Calculated properties

| Crystal | Space group | Case | Method | Result |
|---|---|---|---|---|
| lithium tetrathioantimonate | I-43m | - | LAK | volume 20.9 Å³/atom |
| indium(II) sulfide | - | sheet, +1.5% biaxial strain in its plane | revPBE+D3(BJ) | electron affinity 4.57 eV |